monoclinic Ga2O3, (100) face, 17.9 Å thick film; MACE-MPA-0 (machine-learned potential); surface formation energy 0.44 J/m^2